## Ni₅SbAs (space group P4/mmm, No. 123)
r2SCAN results
optical absorption per unit volume of a small spherical particle in water between 400 and 700 nm: 20 μm²/μm³
optical absorption per unit volume of a small spherical particle in water between 700 and 1350 nm: 5.7 μm²/μm³

## Ag2PbCuBr6 (space group P1)
r2SCAN+U+rVV10 results
average Bader volume per Ag atom: 19.7 Å^3
average Bader volume per Pb atom: 24.9 Å^3
average Bader volume per Cu atom: 12.6 Å^3
average Bader volume per Br atom: 32.8 Å^3

## Y₂AuSb₄ (space group P-4m2, No. 115)
r2SCAN+rVV10 results
bare conduction-electron plasma energy E_p: 5.15 eV
minimum unscreened plasma energy over polarizations: 2.76 eV
lowest plasmon frequency: 14.50 eV
fraction of incident sunlight absorbed by an opaque specimen: 41 %
luminous transmittance of a 10 nm thick film: 32 %
hyperbolic spectral bandwidth Δ(ħω): 0.00 eV

## La2Cu7Al12 (space group P-3)
r2SCAN results
elastic modulus c11: 155 GPa
elastic modulus c12: 83.8 GPa
elastic modulus c13: 58.6 GPa
elastic modulus c33: 166 GPa
elastic modulus c44: 46.5 GPa
elastic modulus c14: -16.2 GPa

## NaTi₈O₁₃ (space group P1, No. 1)
r2SCAN+U shifted to the HSE06 gap results
computed absorption onset energy minus bandgap: 0.01 eV
direct absorption onset at α = 10 μm⁻¹: 2.02 eV
optical absorption coefficient for vertical transitions at a wavelength of 589 nm: 14 per μm
limiting efficiency of a 0.5-micrometre-thick solar cell based on the direct absorption spectrum: 28.5 %

## CsNaSnF₆ (space group P312, No. 149)
r2SCAN results
electron occupation of the 2p subshell per fluorine atom: 5.7
occupied F 2p band centre relative to the VBM: -0.89 eV

## Ca₂Zn₃Al₄Sn (space group P-4m2, No. 115)
r2SCAN results
average Bader volume per Ca atom: 14.8 Å^3
average Bader volume per Zn atom: 25.5 Å^3
average Bader volume per Al atom: 16.2 Å^3
average Bader volume per Sn atom: 32.5 Å^3

## Rh₂CuZn₆ (space group C2/m, No. 12)
r2SCAN results
interband imaginary permittivity ε″ at 0.5 eV: 88
interband imaginary permittivity ε″ at 0.75 eV: 41
interband imaginary permittivity ε″ at 1 eV: 27
interband imaginary permittivity ε″ at 1.25 eV: 23
interband imaginary permittivity ε″ at 1.5 eV: 18
interband imaginary permittivity ε″ at 2 eV: 17

## LiPbPuBr₆ (space group P-31c, No. 163)
r2SCAN+U results
total magnetic moment per atom: 0.56 μB/atom

## Ta₂Ni₉Zn (space group P4/mmm, No. 123)
r2SCAN results
shear modulus: 108 GPa
tensile modulus: 278 GPa
negative ratio of transverse to axial strain: 0.29
density ρ: 11.3 g/cm^3
incompressibility K: 224 GPa
Ranganathan–Ostoja-Starzewski anisotropy index: 0.48

## YMg₁₁Al (space group C2/m, No. 12)
r2SCAN results
average Bader volume per Y atom: 22.9 Å^3
average Bader volume per Mg atom: 14.3 Å^3
average Bader volume per Al atom: 69.7 Å^3

## YCrSnO6 (space group Cc)
r2SCAN+U results
electron occupation of the 4d subshell per yttrium atom: 1.0
occupied Y 4d band centre relative to the VBM: -2.99 eV
electron occupation of the 3d subshell per chromium atom: 3.8
occupied Cr 3d band centre relative to the VBM: -3.65 eV
electron occupation of the 5s subshell per tin atom: 0.6
occupied Sn 5s band centre relative to the VBM: -6.23 eV

## rhombohedral perovskite barium cerium oxide
r2SCAN with spin–orbit coupling results
spin-orbit splitting energy Δ_0 of the valence band: 0.49 eV
hole-band spin splitting: 0.00 meV
α (VB spin splitting): 0.00 eV Å
conduction-electron spin splitting: 0.00 meV
CB spin-splitting coefficient α: 0.00 eV Å

## La₃Co₄Ge₄ (space group I-43m, No. 217)
r2SCAN results
average Bader volume per La atom: 22.0 Å^3
average Bader volume per Co atom: 13.9 Å^3
average Bader volume per Ge atom: 21.1 Å^3

## Mg12Pd6Ga (space group R-3)
r2SCAN results
bare conduction-electron plasma energy E_p: 4.62 eV
minimum unscreened plasma energy over polarizations: 4.50 eV
lowest plasmon frequency: 10.83 eV
Q_LSP (−ε′/ε″) at 633 nm: 1.1
fraction of incident sunlight absorbed by an opaque specimen: 25 %
luminous transmittance of a 10 nm thick film: 35 %

## LaAg₃Ga (space group Cm, No. 8)
r2SCAN results
closest Ag–Ga contact distance: 2.53 angstrom
closest La–Ag contact distance: 3.20 angstrom

## La₄GeTe₂Se (space group P2/m, No. 10)
r2SCAN+rVV10 results
hyperbolic spectral bandwidth Δ(ħω): 0.00 eV
interband ε_2 averaged over 800–2500 nm: 6.3

## TiTeSe₄ (space group P2/m, No. 10)
r2SCAN+rVV10 results
computed band gap: 0.24 eV

## Ba₆Co₅O₁₅ (space group P1, No. 1)
r2SCAN+U results
N_v at 300 K: 1.5e+20 cm⁻³
separation of the two highest valence bands in the VBM spin channel: 0.08 eV
energy offset to the valence-band maximum of the other spin channel: 0.07 eV

## CsCo2PaO6 (space group Cmcm)
HSE06 results
computed min. direct gap: 3.44 eV
computed band gap including spin-orbit coupling: 3.31 eV

## NiPt₃ (space group I4/mmm, No. 139)
r2SCAN results
spectral reflectance R(λ) at 450 nm: 66 %
spectral reflectance R(λ) at 550 nm: 74 %
spectral reflectance R(λ) at 633 nm: 75 %
spectral reflectance R(λ) at 650 nm: 75 %

## Rb₂PmPuTe₄ (space group P2/m, No. 10)
r2SCAN+rVV10 results
separation of the two highest valence bands in the VBM spin channel: 0.11 eV

## C₁₃H₁₉ClO₃ (space group P2₁, No. 4)
r2SCAN+rVV10 results
enthalpy of formation: -0.25 eV atom⁻¹

## Sc₄Ag₂InGa (space group R-3m, No. 166)
r2SCAN results
electron occupation of the 5p subshell per indium atom: 3.0
indium 5p band centre (filled states only, Fermi level at zero): -2.26 eV
electron occupation of the 4s subshell per gallium atom: 1.3
gallium 4s band centre (filled states only, Fermi level at zero): -6.52 eV
electron occupation of the 4p subshell per gallium atom: 3.0
gallium 4p band centre (filled states only, Fermi level at zero): -2.11 eV

## La₂YSn (space group P4/mmm, No. 123)
r2SCAN results
optical absorption per unit volume of a small spherical particle in water between 400 and 700 nm: 19 μm²/μm³
optical absorption per unit volume of a small spherical particle in water between 700 and 1350 nm: 5.4 μm²/μm³

## CrRe₂O₈ (space group C2/m, No. 12)
r2SCAN+U+rVV10 results
closest Re–O contact distance: 1.73 angstrom
closest Cr–O contact distance: 1.99 angstrom

## Ti₆AsN₄ (space group Cmcm, No. 63)
r2SCAN results
spectral reflectance R(λ) at 450 nm: 56 %
spectral reflectance R(λ) at 550 nm: 61 %
spectral reflectance R(λ) at 633 nm: 61 %
spectral reflectance R(λ) at 650 nm: 62 %

## MnPtZnGa (space group I-4m2, No. 119)
r2SCAN results
Drude plasma frequency: 3.50 eV
root-mean-square Fermi velocity: 4.93 ×10⁵ m/s
resistivity–mean free path product (ρλ): 22.3 ×10⁻¹⁶ Ω m²
minimum plasma energy ħω_p: 3.07 eV
largest principal plasma frequency: 3.70 eV
resistivity–mean free path product along the best axis: 20.4 ×10⁻¹⁶ Ω m²

## ScTi₄N₆ (space group Cmcm, No. 63)
r2SCAN results
interband ε_2 averaged over 800–2500 nm: 9.0

## BaSrMgGa (space group F-43m)
r2SCAN results
5d-projected local density of states at the Fermi level per eV per barium atom: 0.81
4d-projected local density of states at the Fermi level per eV per strontium atom: 0.68
4s-projected local density of states at the Fermi level per eV per gallium atom: 0.038
4p-projected local density of states at the Fermi level per eV per gallium atom: 1.82

## Y2FeRh4B4 (space group Fmmm)
r2SCAN results
electron occupation of the 2p subshell per boron atom: 2.4
boron 2p band centre (filled states only, Fermi level at zero): -4.02 eV

## Ni3PtO (space group Pm-3m)
r2SCAN results
electron occupation of the 3d subshell per nickel atom: 8.7
nickel 3d band centre (filled states only, Fermi level at zero): -1.95 eV
electron occupation of the 5d subshell per platinum atom: 9.2
platinum 5d band centre (filled states only, Fermi level at zero): -2.86 eV
electron occupation of the 2p subshell per oxygen atom: 5.0
oxygen 2p band centre (filled states only, Fermi level at zero): -7.86 eV